Simulation summary

HSE06 hybrid DFT gives CsSrScF6 (No. 74) a calculated band gap of 8.44 eV.
HSE06 hybrid DFT predicts that CaYAuTe3 (No. 63) has a calculated band gap of 1.19 eV.
HSE06 hybrid DFT gives Rb2CaHgF6 (No. 225) a calculated band gap of 5.31 eV.
r2SCAN meta-GGA predicts that Sc6SeO12 (No. 148) has a calculated band gap of 3.35 eV.
HSE06 hybrid DFT gives Ce4CmO9 (No. 44) a calculated band gap of 0.31 eV.
r2SCAN+rVV10 gives BiAuSeS (No. 160) a calculated band gap of 0.95 eV.
r2SCAN meta-GGA predicts that Mg6Ir7Al16 (No. 225) has a calculated band gap of 0.00 eV.
HSE06 hybrid DFT gives PtCu2Au2 (Cmmm) a calculated band gap of 0.00 eV.
HSE06 hybrid DFT predicts that FeNi2CuN (No. 123) has a calculated band gap of 0.00 eV.
HSE06 hybrid DFT predicts that Na3Tl3CoBr8 (No. 166) has a calculated band gap of 3.16 eV.
HSE06 hybrid DFT gives MgCdGeCl6 (No. 102) a calculated band gap of 4.26 eV.
HSE06 hybrid DFT predicts that CeP2Se6 (No. 84) has a calculated band gap of 1.41 eV.
HSE06 hybrid DFT predicts that Rb3Cu3P2 (R-3m) has a calculated band gap of 2.12 eV.
HSE06 hybrid DFT predicts that MgSnF6 (R-3) has a calculated band gap of 7.80 eV.
r2SCAN+rVV10 predicts that Y5Sb4S (I4/m) has a calculated band gap of 0.00 eV.
HSE06 hybrid DFT predicts that LiBiHfS4 (No. 74) has a calculated band gap of 1.83 eV.
r2SCAN+U predicts that YCrTiO5 (No. 55) has a calculated band gap of 2.74 eV.
HSE06 hybrid DFT gives K3Ac2PuSe6 (No. 12) a calculated band gap of 2.66 eV.
r2SCAN+rVV10 predicts that AgBIF4 (No. 12) has a calculated band gap of 0.38 eV.
HSE06 hybrid DFT predicts that Rb2Tb2PuS6 (No. 12) (remark: 4f levels left out) has a calculated band gap of 2.15 eV.
HSE06 hybrid DFT predicts that Cs2NaCaCl5 (No. 36) has a calculated band gap of 6.25 eV.
HSE06 hybrid DFT gives La2PdZnAs2O2 (No. 115) a calculated band gap of 0.00 eV.
HSE06 hybrid DFT predicts that Fr3Co2Br8 (No. 166) has a calculated band gap of 0.00 eV.
HSE06 hybrid DFT predicts that Cs3CeHo2Te6 (No. 12) (remark: 4f levels left out) has a calculated band gap of 2.01 eV.
HSE06 hybrid DFT predicts that CaTeO4 (No. 88) has a calculated band gap of 4.14 eV.
HSE06 hybrid DFT predicts that Ba2PbWO6 (No. 12) has a calculated band gap of 2.94 eV.
r2SCAN meta-GGA gives ZrMn6Si6 (No. 191) a calculated band gap of 0.00 eV.
r2SCAN meta-GGA predicts that CoIr4 (No. 87) has a calculated band gap of 0.00 eV.
HSE06 hybrid DFT gives PuHCl5 (No. 15) a calculated band gap of 2.38 eV.
HSE06 hybrid DFT gives NiPd3Au2 (No. 65) a calculated band gap of 0.00 eV.
r2SCAN+rVV10 gives Sb2Se (No. 35) a calculated band gap of 0.00 eV.
HSE06 hybrid DFT predicts that BaGdCuSeS2 (Cmcm) has a calculated band gap of 1.99 eV.